compound; space group; functional; remark; formation energy [eV per atom]
Ni₂CaP₄; Fddd, no. 70; HSE; doubtful: it includes the strain energy of another functional's geometry; -0.66